Formula	Symmetry	Case	Theory	Remark	Result
bixbyite yttria	-	silicon-nitrogen pair (Si_{Y}–N_{O}), charge -1, spin 1/2, on the Y site with 6 O at a mean 2.28 Å, about C1 symmetry, nucleus: Y with 6 O at 2.19 to 2.62 Å, with the most spin	r2SCAN on HSE06 geometries	this charge is never the stable one	Voronoi spin population of the atom 0.231 electrons
4H-SiC	P63mc	Cl on C's site next to interstitial F, 4H polytype, charge -1, spin 1/2, on the hexagonal site of C, about C1 symmetry, nucleus: Si with 4 C at 1.85 to 1.88 Å, 2.65 Å from the atom with the most spin	r2SCAN on HSE06 geometries	-	Voronoi spin population of the atom 0.048 electrons
β-silicon nitride	-	rhenium-for-silicon substitution, charge +1, spin 1, about Cs symmetry, nucleus: Si with 4 N at 1.71 to 1.74 Å, 3.01 Å from the atom with the most spin, mean of 2 alike	DD-PBE0 on HSE06 geometries	-	Voronoi spin population of the atom 0.014 electrons
monoclinic HfO2	P21/c	In on Hf's site next to Nb on Hf's site, charge +1, spin 1/2, about C1 symmetry, nucleus: Nb with 7 O at 1.88 to 2.26 Å, part of the defect, 3.75 Å from the atom with the most spin	HSE	-	Voronoi spin population of the atom -0.001 electrons; d-projected spin magnetization within the atom's PAW sphere -0.001 electrons
hexagonal lanthana	-	vacancy-nitrogen pair (V_{La}–N_{O}), charge -3, spin 1/2, on the O site with 6 La at a mean 2.73 Å, about C1 symmetry, nucleus: La with 6 O at 2.38 to 2.75 Å and 1 N at 2.74 Å, 2.74 Å from the atom with the most spin, mean of 2 alike	PBEsol on HSE06 geometries	-	Voronoi spin population of the atom -0.002 electrons
α-Al2O3	R-3c	Ca on Al's site next to interstitial Cu, charge -1, spin 1/2, about C3 symmetry, nucleus: Cu with 6 O at 2.10 to 2.24 Å and 1 Al at 2.14 Å, part of the defect, 2.14 Å from the atom with the most spin	r2SCAN on HSE06 geometries	this charge is never the stable one	Voronoi spin population of the atom 0.220 electrons
silicon-I	-	indium-gold pair (In_{Si}–Au_{Si}), charge +1, spin 1/2, about Cs symmetry, nucleus: Si with 3 Si at 2.34 to 2.35 Å and 1 Au at 2.40 Å, with the most spin	r2SCAN on HSE06 geometries	-	Voronoi spin population of the atom 0.186 electrons
hafnon (hafnium silicate)	-	vacancy-silicon pair (V_{Hf}–Si_{Hf}), charge -1, spin 1/2, about C1 symmetry, nucleus: Si with 4 O at 1.59 to 1.67 Å, part of the defect, 3.94 Å from the atom with the most spin	r2SCAN on HSE06 geometries	-	Voronoi spin population of the atom 0.000 electrons
diamond (carbon)	-	lithium substitutional, charge -1, spin 1, about Cs symmetry, nucleus: C with 4 C at 1.53 to 1.55 Å, 2.38 Å from the atom with the most spin, mean of 2 alike	r2SCAN on HSE06 geometries	-	Voronoi spin population of the atom 0.035 electrons
HfZrO4	Pc	Y on Hf's site, polar orthorhombic phase, Hf and Zr in alternate (001) planes, charge +1, spin 1, about C1 symmetry, nucleus: Y with 7 O at 2.15 to 2.40 Å, part of the defect, 4.63 Å from the atom with the most spin	DD-PBE0 on HSE06 geometries	a lower, rearranged state exists; the defect's images may have set the spin's place	Voronoi spin population of the atom 0.003 electrons
monoclinic ZrO2	P21/c	Sr on Zr's site, charge -1, spin 1/2, about C1 symmetry, nucleus: Zr with 7 O at 2.03 to 2.32 Å, 3.92 Å from the atom with the most spin	HSE	this charge is never the stable one	Voronoi spin population of the atom 0.006 electrons; l = 0 projected spin population in the atom's PAW sphere 0.002 electrons; p contribution to the site's PAW-sphere spin magnetisation 0.002 electrons; d-projected spin magnetization within the atom's PAW sphere 0.002 electrons
zincblende GeSi	F-43m	manganese interstitial, an ordered alloy, charge +1, spin 2, about C3v symmetry, nucleus: Mn with 4 Si at 2.40 to 2.52 Å and 6 Ge at 2.81 to 2.83 Å, part of the defect and with the most spin	PBEsol on HSE06 geometries	-	Voronoi spin population of the atom 3.201 electrons
diamond-cubic Ge	Fd-3m	In on Ge's site next to a vacancy of Ge, at the measured lattice, charge -2, spin 1/2, about C2h symmetry, nucleus: Ge with 4 Ge at 2.45 to 2.48 Å, 4.16 Å from the atom with the most spin, mean of 4 alike	HSE	probably depends on the cell's size; sensitive to the k-mesh	Voronoi spin population of the atom 0.011 electrons; l = 0 projected spin population in the atom's PAW sphere 0.001 electrons; p contribution to the site's PAW-sphere spin magnetisation 0.007 electrons
α-gallium nitride	-	cobalt-for-gallium substitution, charge +1, spin 5/2, about C3v symmetry, nucleus: Co with 4 N at 1.90 to 1.91 Å, part of the defect and with the most spin	PBEsol on HSE06 geometries	-	Voronoi spin population of the atom 2.890 electrons
beta-gallium(III) oxide	-	molybdenum-for-gallium substitution, charge +1, spin 1, on the Ga site with 6 O at a mean 2.00 Å, about C1 symmetry, nucleus: Mo with 6 O at 1.94 to 2.11 Å, part of the defect and with the most spin	DD-PBE0 on HSE06 geometries	-	Voronoi spin population of the atom 1.627 electrons
alpha-quartz silica	P3_221	iridium-for-silicon substitution, charge -1, spin 1, about C2 symmetry, nucleus: Ir with 4 O at 1.94 to 1.95 Å, part of the defect and with the most spin	r2SCAN on HSE06 geometries	-	Voronoi spin population of the atom 1.385 electrons